Simulation summary

With DFT (PBE), we obtain for RuCo2Si6 (P-3m1) (+3% strain applied along the [0001] axis) a theoretical band gap of 0.00 eV.